According to HLE17, Ge2SbScTe5 (Cm, monoclinic) has a harmonic average of the effective mass of holes over crystal directions of 0.330 mₑ.
At the DFT-LDA level, BaBiFSr (P4/nmm, tetragonal) shows a harmonic average of the effective mass of holes over crystal directions of 0.530 mₑ, a polycrystalline shear modulus in the Voigt-Reuss-Hill approximation of 14.85 GPa, an E_VRH of 38.74 GPa, an elastic stiffness c11 of 50.62 GPa and an elastic stiffness c12 of 23.38 GPa.
At the GGA-PBEsol level, CaTa2O6 (P-31m) shows a harmonic average of the effective mass of holes over crystal directions of 2.022 mₑ, a polycrystalline shear modulus in the Voigt-Reuss-Hill approximation of 52.65 GPa, an E_VRH of 136.5 GPa, an elastic stiffness c11 of 269.8 GPa and an elastic stiffness c12 of 136.6 GPa.
According to GGA-PBEsol, RbAuH2 (R-3m) has a harmonic average of the effective mass of holes over crystal directions of 0.867 mₑ, a polycrystalline shear modulus in the Voigt-Reuss-Hill approximation of 2.78 GPa, an E_VRH of 7.68 GPa, an elastic stiffness c11 of 15.26 GPa and an elastic stiffness c12 of 8.75 GPa.
According to r2SCAN meta-GGA, Na2Sn2O5 (C2/m) (remark: doubtful) has a harmonic average of the effective mass of holes over crystal directions of 3.315 mₑ.
At the GGA-PBEsol level, GaAl4N5 (I-4) (remark: doubtful) shows a harmonic average of the effective mass of holes over crystal directions of 0.613 mₑ.
At the TASK level, InGaAs2O8 (Immm) shows a harmonic average of the effective mass of holes over crystal directions of 1.481 mₑ.
According to r2SCAN meta-GGA, Ag6Au2SeTe3 (R3, rhombohedral) has a harmonic average of the effective mass of holes over crystal directions of 0.875 mₑ, an ω_max(Γ) of the simulation cell of 200.6 cm⁻¹ and a mixing energy relative to Ag3AuSe2 and Ag3AuTe2 in the R32 structure of 0.724 meV/atom.
According to r2SCAN+rVV10, CsHSe (I4mm) (remark: doubtful) has a harmonic average of the effective mass of holes over crystal directions of 1.194 mₑ.
At the r2SCAN+D3(BJ)-ATM level, Ba4Si2Se3S5 (P1) (remark: doubtful) shows a harmonic average of the effective mass of holes over crystal directions of 0.557 mₑ.
According to HLE17, Bi2HfO6Pb (R3, rhombohedral) has a harmonic average of the effective mass of holes over crystal directions of 1.128 mₑ.
According to BLYP+D3(BJ), Ba2I2MgS2 (I4/mmm, tetragonal) has a harmonic average of the effective mass of holes over crystal directions of 0.871 mₑ, a polycrystalline shear modulus in the Voigt-Reuss-Hill approximation of 20.50 GPa, an E_VRH of 51.96 GPa, an elastic stiffness c11 of 73.59 GPa and an elastic stiffness c12 of 29.69 GPa.